Calculated properties

[HISS] O vacancy with added H and F near the interface of amorphous Al2O3 on β-Ga2O3(-201), 1.1 angstroms inside the Al2O3 (amorphous) from interface 1 (remark: one site in one model; a lower structure may be missing; its depth differs with its charge; not checked against measurements): H + F binding energy vs. free atoms, positive when bound, at fixed charge state +2 = 9.42 eV, binding energy (positive if bound) relative to a free H atom and a free F atom (Fermi level at the VBM of β-Ga2O3) = 9.42 eV, binding energy (positive if bound) relative to a free H atom and a free F atom (Fermi level at mid-gap of β-Ga2O3) = 9.42 eV
[TASK on r2SCAN+rVV10 geometries] HfS2 (P-3m1) with P on 5.56% of the S sites (1.7×10²¹ cm⁻³), layered bulk, periodic dopants (q = 0), undoped r2SCAN+rVV10 cell, w/o SOC (remark: not checked against measurements): net magnetisation per impurity atom = 0.69 Bohr magnetons, P local moment = 0.21 Bohr magnetons, local magnetic moment on the neighbors of P = 0.01 Bohr magnetons
[binary-encounter-Bethe (BEB) theory on Hartree-Fock orbitals with an ωB97M-V threshold] gaseous SbH(iPr)2, name: hydridodiisopropylantimony (remark: not checked against measurements): σ_ion (total, electron impact, 70 eV) = 21.3 Å², σ_ion (total, electron impact, 100 eV) = 20.3 Å², σ_ion (total, electron impact, 200 eV) = 15.7 Å², σ_ion (total, electron impact, 500 eV) = 9.01 Å², σ_ion (total, electron impact, 1000 eV) = 5.41 Å²
[ωB97M-V/SMD//B3LYP-D4] scission of the Sn-O linkage in Sn(OH)3-OGa(OH)2(H2O), a cluster model for an oxide containing In, Ga, Zn or Sn such as IGZO or ITO, by H3PO4 in water, microsolvated by 3 extra waters, 1 mol/L etchant, metal binds the entering ligand first (remark: this method missed its lab check; the change with temperature is unreliable; a lower path may exist; the metal has fewer neighbors than in many solids, so may react far more easily than its film; the metal may hold too few waters; ωB97M-V's barriers on metals are below measured ones; forms with a further bridge, which can be much lower, were left out): Δ‡G at 80 °C (greatest increase from the reactants or any preceding local minimum) = 69.8 kJ/mol, lg(k/s⁻¹) per bond from Eyring theory at 80 °C and c(etchant) = 1 mol/L = 2.5, Δ‡G at 160 °C (greatest increase from the reactants or any preceding local minimum) = 72.2 kJ/mol, lg(k/s⁻¹) per bond from Eyring theory at 160 °C and c(etchant) = 1 mol/L = 4.2
[DFT (PBEsol)] wurtzite-type MgO supercell (16 f.u.) with 1 Zn substituting for Mg, cell relaxed at zero pressure (remark: not checked against measurements; the wurtzite cell's phonons weren't tested): energy relative to rock salt = 119.7 meV per formula unit
[harmonic transition-state theory on rev-vdW-DF2] the reaction cyclo[C(CH2)CCHCHCH]* → cyclo[C(CH2)CCCHCH]* + H* on Al-terminated D023-ZrAl3(110) (remark: this method missed its lab check on barriers): base-10 logarithm of the forward reaction rate constant in s⁻¹ at 200 °C = 1.9, base-10 logarithm of the forward reaction rate constant in s⁻¹ at 300 °C = 3.8, base-10 logarithm of the forward reaction rate constant in s⁻¹ at 400 °C = 5.2, log10 of the site-normalized backward rate constant in s⁻¹ at unit coverages, 300 °C = 0.9
[rev-vdW-DF2//r2SCAN+rVV10] W(110) with a half-monolayer (2×1) array of O adatoms in 3-fold hollow positions, reaction H2 → H* + H* (dissociative adsorption), 1.13 nm² slab cell (remark: not checked against measurements): adsorption energy before reaction, E(adsorbed) − E(separated) = -0.05 eV, reaction energy relative to the separated reactants = -0.89 eV
[HISS] periclase (MgO), Fe substituting for Mg (FeMg), M_tot = 4 μ_B at q = 0, M_tot = 3 μ_B at q = -1 (remark: the carrier changes its orbital on the way; such barriers missed their lab check, and real ones can be far lower): classical barrier to electron trapping by the defect in charge state 0, from configuration-coordinate curves = 0.01 eV, Marcus barrier for electron capture in charge state 0 = 0.01 eV